When orthorhombic Rh₃Te₂ in No. 63 (structure optimized with r2SCAN, axes chosen so that b > c > a) is calculated with LAK, the a-axis ρ₀λ figure of merit in the constant-mean-free-path approximation is 10.1 ×10⁻¹⁶ Ω m², the ρ₀λ product along b (constant mean free path approximation) is 22.2 ×10⁻¹⁶ Ω m², the c-axis ρ₀λ figure of merit in the constant-mean-free-path approximation is 22.8 ×10⁻¹⁶ Ω m² and the ρλ product (constant mean free path, from the direction-averaged conductivity) is 16.0 ×10⁻¹⁶ Ω m².
We ran HSE06 on cubic Ti₃AuH₃ in No. 223 (relaxed using the r2SCAN functional) and found that its resistivity–mean free path product, constant-λ approximation is 31.0 ×10⁻¹⁶ Ω m².
When cubic LiIrAl₂ in No. 225 (relaxed using the r2SCAN functional) is calculated with r2SCAN, the resistivity–mean free path product, constant-λ approximation is 8.45 ×10⁻¹⁶ Ω m².
We ran PBEsol on La3V2N6 in I4/mmm (r2SCAN structure) and found that its a-axis ρ₀λ figure of merit in the constant-mean-free-path approximation is 21.0 ×10⁻¹⁶ Ω m², its c-axis ρ₀λ figure of merit in the constant-mean-free-path approximation is 171 ×10⁻¹⁶ Ω m² and its ρλ product (constant mean free path, from the direction-averaged conductivity) is 29.6 ×10⁻¹⁶ Ω m².
We ran r2SCAN on NaCl-type scandium monoselenide (relaxed using the r2SCAN functional) (remark: the lattice has imaginary phonons at 295 K in one or more functionals) and found that its resistivity–mean free path product, constant-λ approximation is 9.57 ×10⁻¹⁶ Ω m².
When tetragonal Pd₅CdP in No. 123 (relaxed using the r2SCAN functional) is calculated with HSE06, the a-axis ρ₀λ figure of merit in the constant-mean-free-path approximation is 18.0 ×10⁻¹⁶ Ω m², the c-axis ρ₀λ figure of merit in the constant-mean-free-path approximation is 14.1 ×10⁻¹⁶ Ω m² and the ρλ product (constant mean free path, from the direction-averaged conductivity) is 16.5 ×10⁻¹⁶ Ω m².
We ran r²SCAN + spin-orbit coupling on La3Os in Pnma (r2SCAN structure, axes c < a < b) and found that its a-axis ρ₀λ figure of merit in the constant-mean-free-path approximation is 48.3 ×10⁻¹⁶ Ω m², its ρ₀λ product along b (constant mean free path approximation) is 36.3 ×10⁻¹⁶ Ω m², its c-axis ρ₀λ figure of merit in the constant-mean-free-path approximation is 60.1 ×10⁻¹⁶ Ω m² and its ρλ product (constant mean free path, from the direction-averaged conductivity) is 46.2 ×10⁻¹⁶ Ω m².
When monoclinic NaGe₆As₆ in No. 12 (r2SCAN-optimized geometry with lattice parameters b < c < a) is calculated with r2SCAN, the ρλ product (constant mean free path, from the direction-averaged conductivity) is 37.1 ×10⁻¹⁶ Ω m².
We ran r2SCAN on delafossite palladium cobaltate (relaxed using the r2SCAN functional) and found that its a-axis ρ₀λ figure of merit in the constant-mean-free-path approximation is 15.5 ×10⁻¹⁶ Ω m², its c-axis ρ₀λ figure of merit in the constant-mean-free-path approximation is 4470 ×10⁻¹⁶ Ω m² and its ρλ product (constant mean free path, from the direction-averaged conductivity) is 23.3 ×10⁻¹⁶ Ω m².
We ran r²SCAN + spin-orbit coupling on tetragonal Li₂PdH₂ in No. 139 (relaxed using the r2SCAN functional) and found that its a-axis ρ₀λ figure of merit in the constant-mean-free-path approximation is 25.3 ×10⁻¹⁶ Ω m², its c-axis ρ₀λ figure of merit in the constant-mean-free-path approximation is 463 ×10⁻¹⁶ Ω m² and its ρλ product (constant mean free path, from the direction-averaged conductivity) is 36.9 ×10⁻¹⁶ Ω m².
When hexagonal NiPdAs in No. 189 (relaxed using the r2SCAN functional) is calculated with r2SCAN, the a-axis ρ₀λ figure of merit in the constant-mean-free-path approximation is 13.2 ×10⁻¹⁶ Ω m², the c-axis ρ₀λ figure of merit in the constant-mean-free-path approximation is 11.8 ×10⁻¹⁶ Ω m² and the ρλ product (constant mean free path, from the direction-averaged conductivity) is 12.7 ×10⁻¹⁶ Ω m².
We ran LAK on L12 scandium trialuminide in No. 221 (relaxed using the r2SCAN functional) and found that its resistivity–mean free path product, constant-λ approximation is 13.2 ×10⁻¹⁶ Ω m².